Q: What does DFT-PBEsol give for R-niobium(V) oxide?
A: The mean first-shell distance ⟨R⟩ for the Nb site is 1.935 Å.